Relaxed structures from a DFT study of an O vacancy near the interface of SiO2 on GaN(1-100)

They can include metastable forms and reference structures, such as a clean host or a free molecule. Learned potentials proposed many of the starting structures, and made any amorphous part.

A periodic cell (Ga160H8N160O139Si70, charge +1, net moment 1 μB), relaxed in HSE06:
537
Lattice="12.7344 10.3688 0 -12.7344 10.3688 0 -0.7418 0.9081 25.2844" pbc="T T T"
N -1.841 4.702 0.426
N -1.842 15.072 0.423
Ga -1.83 2.725 0.601
N 4.572 4.839 0.635
Ga 1.392 8.046 0.614
N -11.273 10.035 0.605
N 1.462 10.036 0.608
Ga -1.83 13.099 0.604
N 4.575 15.204 0.64
Ga 1.393 18.413 0.608
Ga 1.403 2.792 0.693
N -5.019 4.61 0.705
N 1.395 4.746 0.678
Ga -1.803 7.936 0.659
Ga -4.998 8.018 0.701
Ga 7.738 8.016 0.704
N -1.884 9.891 0.652
N 10.85 9.887 0.655
Ga 1.404 13.165 0.696
N -5.024 14.978 0.703
N 1.396 15.116 0.678
Ga -1.804 18.302 0.66
Ga -8.184 8.054 0.806
Ga 4.55 8.06 0.816
N -8.114 10.011 0.83
N 4.62 10.013 0.836
Ga -8.143 13.247 0.809
Ga 4.593 13.246 0.811
N -5.039 9.988 0.908
N 7.696 9.985 0.911
Ga -5.004 13.064 0.947
Ga 7.731 13.064 0.948
Ga -0.216 0.237 1.502
Ga -0.252 5.423 1.479
Ga -0.216 10.609 1.503
Ga -3.398 15.731 1.549
Ga -0.251 15.793 1.477
N -0.224 2.187 1.579
Ga -3.397 5.363 1.552
Ga 2.966 5.479 1.601
N -3.393 7.312 1.63
N -0.186 7.376 1.592
N -0.224 12.558 1.579
Ga 2.968 15.848 1.601
N -3.393 17.678 1.632
N -0.185 17.745 1.591
Ga -6.564 5.425 1.659
Ga 6.17 5.425 1.659
N -6.576 7.368 1.69
N 2.918 7.421 1.677
N 6.158 7.368 1.691
Ga -9.749 10.649 1.695
Ga -3.39 10.581 1.728
Ga 9.346 10.579 1.728
Ga 2.985 10.652 1.699
N -3.332 12.525 1.729
N 9.403 12.524 1.729
N -9.753 12.6 1.688
N 2.981 12.601 1.691
N 2.919 17.79 1.675
Ga -6.59 10.635 1.84
Ga 6.147 10.636 1.843
N -6.623 12.574 1.836
N 6.113 12.574 1.839
Ga -0.224 2.821 3.419
N -3.386 4.773 3.423
N -0.23 4.785 3.354
N 2.971 4.809 3.439
Ga -0.203 8.006 3.427
N -0.207 9.971 3.379
Ga -0.224 13.192 3.42
N -3.386 15.142 3.421
N -0.229 15.155 3.354
N 2.972 15.179 3.44
Ga -0.202 18.374 3.427
N -0.207 20.339 3.379
Ga -3.363 2.82 3.524
Ga 2.967 2.852 3.507
Ga -9.793 8.024 3.504
Ga -6.577 7.998 3.526
Ga -3.385 7.97 3.468
Ga 2.941 8.024 3.506
Ga 6.159 7.998 3.528
Ga 9.351 7.969 3.47
N -3.383 9.928 3.528
N 9.351 9.927 3.529
N -9.768 9.981 3.502
N 2.966 9.981 3.504
Ga -3.363 13.19 3.524
Ga 2.967 13.223 3.509
N -6.581 15.168 3.497
N 6.154 15.17 3.498
N -6.586 9.948 3.613
N 6.149 9.947 3.614
Ga -6.585 13.219 3.61
Ga 6.15 13.22 3.612
Ga -1.789 5.418 4.348
Ga 1.352 5.426 4.341
Ga -1.789 15.787 4.348
Ga 1.352 15.797 4.342
N -1.773 2.179 4.413
N 1.357 2.204 4.381
Ga -4.965 5.421 4.394
Ga 4.548 5.441 4.402
N -8.195 7.387 4.428
N -4.972 7.365 4.423
N -1.778 7.367 4.389
N 1.355 7.378 4.414
N 4.54 7.386 4.426
N 7.763 7.364 4.423
Ga -11.382 10.616 4.373
Ga -1.772 10.591 4.382
Ga 1.352 10.618 4.373
Ga 10.963 10.59 4.383
N -1.773 12.548 4.413
N -4.96 12.554 4.449
N 1.357 12.574 4.382
Ga -4.965 15.789 4.392
Ga 4.548 15.811 4.404
N -1.777 17.737 4.391
N 1.356 17.748 4.415
Ga -8.195 10.614 4.46
Ga -4.965 10.595 4.455
Ga 4.54 10.615 4.46
Ga 7.771 10.595 4.456
N -8.197 12.569 4.46
N 4.538 12.57 4.461
N 7.776 12.555 4.45
Ga -1.793 2.827 6.237
Ga 1.363 2.833 6.218
N -4.972 4.784 6.235
N -1.797 4.784 6.201
N 1.364 4.789 6.193
N 4.56 4.794 6.24
Ga -1.78 8.007 6.231
Ga 1.37 8.017 6.247
N -11.366 9.972 6.215
N -1.783 9.961 6.224
N 1.368 9.972 6.214
N 10.951 9.961 6.226
Ga -1.793 13.197 6.237
Ga 1.363 13.204 6.219
N -4.971 15.152 6.234
N -1.796 15.154 6.201
N 1.365 15.16 6.194
N 4.56 15.164 6.242
Ga -1.778 18.375 6.234
Ga -8.188 8.016 6.268
Ga -4.976 8.008 6.258
Ga 4.547 8.016 6.265
Ga 7.76 8.008 6.258
N -8.188 9.967 6.277
N -4.974 9.96 6.279
N 4.546 9.967 6.276
N 7.76 9.96 6.278
Ga -8.182 13.208 6.274
Ga -4.967 13.198 6.271
Ga 4.554 13.211 6.275
Ga 7.768 13.199 6.272
Ga 1.371 18.385 6.251
Ga -0.217 5.423 7.143
Ga 2.951 5.43 7.134
N -9.784 12.563 7.147
N 2.951 12.564 7.147
Ga -6.568 15.793 7.148
Ga -0.215 15.794 7.146
Ga 2.952 15.801 7.138
N -0.214 2.189 7.156
Ga -3.377 5.418 7.152
N -6.585 7.377 7.17
N -3.368 7.371 7.156
N -0.199 7.376 7.2
N 2.952 7.383 7.198
N 6.149 7.375 7.165
Ga -9.786 10.607 7.162
Ga -6.583 10.605 7.162
Ga -3.37 10.603 7.157
Ga -0.207 10.604 7.154
Ga 2.948 10.61 7.158
Ga 6.152 10.606 7.159
Ga 9.364 10.602 7.158
N -6.571 12.562 7.164
N -3.376 12.559 7.183
N -0.214 12.559 7.156
N 6.164 12.564 7.165
N 9.358 12.559 7.184
Ga -3.376 15.788 7.152
Ga 6.166 15.795 7.152
N -3.368 17.74 7.158
N -0.199 17.746 7.205
N 2.953 17.753 7.204
Ga -0.206 20.971 7.157
Ga -0.223 2.831 8.979
N -3.38 4.782 8.997
N -0.22 4.79 8.989
N 2.956 4.792 8.969
Ga -6.589 8.014 9.007
Ga -3.364 8.014 8.983
Ga -0.181 8.015 9.046
Ga 2.958 8.025 9.047
Ga 6.146 8.015 8.998
N -9.778 9.969 8.993
N -6.586 9.964 8.987
N -3.377 9.969 8.992
N -0.204 9.963 8.988
N 2.957 9.969 8.989
N 6.147 9.965 8.982
N 9.353 9.97 8.992
Ga -9.774 13.201 8.966
Ga -6.567 13.206 8.989
Ga -3.388 13.201 9.019
Ga -0.222 13.205 8.979
Ga 2.962 13.207 8.966
Ga 6.168 13.209 8.99
Ga 9.345 13.199 9.02
N -6.562 15.16 8.99
N -3.379 15.151 8.997
N -0.218 15.161 8.991
N 2.956 15.164 8.972
N 6.174 15.162 8.994
Ga -3.363 18.383 8.986
N -0.204 20.332 8.992
Ga -0.18 18.383 9.056
Ga 2.957 18.392 9.058
N -1.799 2.197 9.941
N 1.369 2.175 9.862
Ga -4.963 5.405 9.935
Ga -1.804 5.407 9.944
Ga 1.371 5.449 9.898
Ga 4.56 5.437 9.865
N -4.966 7.359 9.865
N -1.78 7.363 9.945
N 7.763 7.358 9.861
Ga -11.355 10.577 9.935
Ga -8.182 10.591 9.906
Ga -4.993 10.622 9.873
Ga -1.785 10.609 9.906
Ga 1.379 10.584 9.925
Ga 4.553 10.596 9.898
Ga 7.738 10.622 9.872
Ga 10.947 10.605 9.908
N 1.371 12.547 9.86
N -8.168 12.553 9.864
N -4.991 12.578 9.95
N -1.797 12.567 9.941
N 4.568 12.555 9.865
Ga -4.964 15.773 9.93
Ga -1.802 15.781 9.947
Ga 1.372 15.824 9.906
Ga 4.56 15.81 9.873
N -8.182 7.391 9.982
N 4.55 7.388 9.971
N 7.742 12.579 9.953
N -1.782 17.735 9.952
N 1.401 7.395 10.069
N 1.401 17.768 10.081
Ga 1.376 2.863 11.636
Ga -4.957 8.035 11.647
Ga 7.77 8.033 11.643
Ga 1.382 13.242 11.633
N 1.364 4.83 11.711
N 4.564 4.803 11.671
N 1.387 9.931 11.75
N -8.199 9.96 11.729
N -5.006 9.979 11.675
N -1.778 9.951 11.727
N 4.536 9.96 11.719
N 7.717 9.978 11.673
N 10.948 9.953 11.727
Ga -8.178 13.212 11.658
Ga 4.559 13.218 11.661
N 1.365 15.202 11.717
N 4.565 15.173 11.676
Ga -1.793 2.841 11.775
N -4.941 4.777 11.801
N -1.827 4.791 11.801
Ga -8.156 8.025 11.845
Ga -1.783 8.006 11.755
Ga 4.585 8.03 11.822
N -11.348 9.933 11.762
Ga -5.015 13.201 11.806
Ga -1.789 13.217 11.774
Ga 7.717 13.202 11.811
N -4.944 15.144 11.793
N -1.824 15.164 11.801
Ga -1.779 18.374 11.771
Ga 1.409 8.015 11.979
Ga 1.411 18.381 12.012
N -9.782 12.602 12.518
N 2.956 12.595 12.514
N -0.164 2.147 12.623
Ga 2.987 5.401 12.637
N -6.478 7.337 12.614
N 6.242 7.33 12.612
Ga -3.405 10.583 12.59
Ga 9.323 10.578 12.588
N -3.392 12.515 12.638
N -0.157 12.513 12.612
N 9.339 12.512 12.64
Ga -6.583 15.74 12.642
Ga 6.149 15.75 12.646
N -3.419 17.792 12.647
Ga -0.212 5.353 12.733
N -3.403 7.42 12.654
Ga -6.597 10.546 12.662
Ga -0.194 10.547 12.686
Ga 6.134 10.55 12.662
Ga -9.772 10.616 12.716
Ga 2.965 10.618 12.698
N -6.641 12.512 12.717
N 6.096 12.513 12.726
Ga -0.211 15.738 12.746
Ga 2.988 15.78 12.652
Ga -0.202 20.911 12.694
Ga -3.387 5.437 12.811
Ga -3.388 15.812 12.802
N -0.236 7.312 12.89
N -0.246 17.692 12.904
N 3.096 7.377 13.083
N 3.107 17.737 13.103
H -3.366 12.789 13.62
H 9.366 12.78 13.623
O 2.893 14.81 14.149
Si 0.045 2.766 14.248
O 2.895 4.457 14.153
Si 6.363 7.967 14.25
O -6.621 9.542 14.187
O 6.066 9.533 14.185
O -3.539 9.772 14.19
O 9.142 9.773 14.184
H -9.848 10.296 14.201
H 2.882 10.279 14.179
Si 0.052 13.131 14.237
Si -9.833 13.237 14.156
Si 2.904 13.227 14.156
O -0.176 14.707 14.246
O -6.75 14.78 14.177
O 5.985 14.788 14.178
O -0.174 4.348 14.253
Si -6.352 7.972 14.256
Si -3.504 8.18 14.253
O -0.19 9.597 14.266
Si -6.975 13.208 14.319
Si 5.759 13.219 14.326
Si -3.526 18.55 14.251
O -0.231 19.98 14.269
Si -0.579 8.067 14.463
Si -0.592 18.443 14.509
O -3.239 5.061 14.6
O -3.262 15.426 14.582
O 1.517 2.317 14.787
Si 3.617 7.517 14.82
O -8.458 12.732 14.818
O 1.519 12.664 14.778
O 4.281 12.717 14.815
O -7.516 7.094 14.95
O -4.891 7.609 14.891
O 7.815 7.604 14.887
O -2.105 7.76 14.945
Si 3.638 17.853 14.88
O -2.138 18.133 14.935
O 5.18 7.1 14.954
O -1.062 1.941 15.083
O -1.061 12.299 15.059
O -6.064 12.521 15.427
O 6.681 12.569 15.445
O 0.18 7.36 15.743
O -9.06 8.918 15.677
O 3.633 8.916 15.682
O 0.149 17.737 15.748
O 2.788 6.472 15.781
O 2.858 16.814 15.833
Si -3.373 15.1 16.148
Si -3.332 4.739 16.168
O -4.79 4.177 16.538
O -4.834 14.517 16.48
Si -1.344 2.315 16.623
O -2.304 3.58 16.619
Si -1.353 12.697 16.591
O -2.347 13.931 16.585
Si -5.451 13.083 16.803
Si 7.291 13.116 16.828
O -4.461 11.874 17.125
O 8.262 11.884 17.131
O 0.059 2.72 17.31
O -3.043 5.915 17.252
Si 0.077 7.66 17.31
Si -8.852 9.163 17.281
Si 3.85 9.201 17.269
O 0.04 13.127 17.271
O -3.141 16.251 17.252
Si 2.733 6.465 17.377
O -1.931 11.434 17.41
O 10.78 11.438 17.444
Si 0.091 17.931 17.367
Si 2.786 16.779 17.462
O 0.405 9.188 17.582
O 0.398 19.504 17.575
O -9.957 10.288 17.662
O 2.767 10.337 17.652
O 1.243 16.933 17.914
O -9.111 7.706 17.954
O 3.467 7.747 17.965
O -7.46 9.632 17.988
O 5.243 9.57 18.003
O -6.409 13.342 18.059
O 6.324 13.368 18.078
O 3.421 15.466 18.15
O 3.066 5.135 18.156
Si -3.351 11.481 18.184
Si 9.35 11.462 18.203
O -1.254 17.638 18.187
O -1.051 7.105 18.264
Si -11.306 9.951 18.492
Si 1.436 10.036 18.516
Si -2.626 16.913 18.626
Si -2.552 6.505 18.661
O 9.01 10.034 18.79
O -3.666 10.051 18.777
Si 0.423 12.914 18.821
Si 0.388 2.444 18.866
O -3.655 7.568 19.136
O -11.968 11.275 19.093
O 0.773 11.357 19.078
O 1.663 13.825 19.136
O -3.802 17.895 19.13
O 1.591 3.38 19.283
O -3.312 12.627 19.324
O -8.577 13.294 19.294
Si 3.116 14.408 19.344
Si 3.014 4.029 19.389
O 9.363 12.6 19.355
O 4.169 13.197 19.38
Si 5.751 12.948 19.517
Si -7.007 12.967 19.496
Si -7.109 9.861 19.58
Si 5.62 9.852 19.594
O 1.822 9.013 19.674
O 1.848 19.338 19.674
O -0.845 2.91 19.767
Si -4.145 8.942 19.824
Si 8.547 8.911 19.835
O -6.756 11.418 19.82
O 6.035 11.391 19.785
O -0.789 13.346 19.767
O -2.319 15.984 19.938
O -2.284 5.574 19.965
O -5.764 9.017 19.988
O 6.926 8.988 20.032
Si -2.139 12.788 20.433
Si -2.191 2.376 20.454
O -8.411 9.551 20.512
O 4.293 9.589 20.509
O -6.376 13.812 20.728
O 3.114 4.723 20.818
Si -9.81 8.774 20.843
Si 2.908 8.799 20.847
O 6.401 13.778 20.752
O 3.132 15.057 20.81
O 3.31 7.258 20.897
O 3.329 17.607 20.946
O -1.827 11.308 20.961
O 10.856 11.267 20.973
O -4.57 5.336 21.15
O 5.472 5.845 21.219
O -3.314 9.148 21.209
O 9.408 9.095 21.209
O -4.582 15.704 21.16
O 5.482 16.179 21.232
Si -2.98 15.464 21.331
Si -2.98 5.068 21.355
O -2.676 3.485 21.512
Si 3.884 5.923 21.541
O -2.657 13.882 21.489
Si -6.055 15.17 21.545
Si 3.887 16.253 21.546
Si 6.696 15.152 21.551
O -0.68 9.01 21.776
Si -2.019 9.944 21.8
O -0.683 19.359 21.783
Si -2.037 20.266 21.809
O -10.677 9.175 22.134
O 2.048 9.17 22.141
O -2.391 5.757 22.726
O -2.394 16.141 22.712
Si 0.571 9.307 22.802
Si 0.581 19.669 22.791
O 3.478 5.825 23.108
O -12.424 10.884 23.12
O 0.314 10.89 23.124
O 3.49 16.148 23.12
O 6.723 15.047 23.171
O -6.055 15.054 23.164
O -2.208 10.44 23.314
O 10.515 10.412 23.321
O -4.524 11.046 23.836
O 8.208 11.046 23.836
O -7.308 11.079 23.895
O 5.425 11.073 23.898
O -10.108 11.266 23.853
O 2.628 11.261 23.856
O -4.461 6.608 23.957
O -4.467 16.961 23.95
Si -2.858 6.464 24.122
O -7.103 6.808 24.134
O 5.628 6.82 24.137
Si -2.862 16.831 24.113
O 0.55 8.442 24.156
O 0.557 18.809 24.152
Si -5.83 5.853 24.261
Si -2.994 11.41 24.3
Si 9.741 11.399 24.299
Si -11.641 11.661 24.269
Si 1.098 11.665 24.275
Si -5.84 16.22 24.259
O -2.644 2.591 24.375
O 0.786 2.853 24.373
Si 4.04 6.631 24.383
O -2.292 7.922 24.379
O -2.649 12.971 24.376
O 0.791 13.225 24.377
Si 4.042 16.983 24.378
O -2.303 18.289 24.38
O -9.253 8.092 24.526
O 3.481 8.109 24.529
H -5.701 8.73 24.471
H 7.043 8.728 24.474
Si -8.706 11.673 24.509
Si 4.029 11.671 24.513
Si -5.876 11.542 24.552
Si 6.857 11.538 24.555
O -8.662 13.266 24.551
O 4.073 13.263 24.555
O -5.782 13.114 24.665
O 6.945 13.109 24.67
H 0.684 5.989 24.997
H 0.686 16.359 24.997
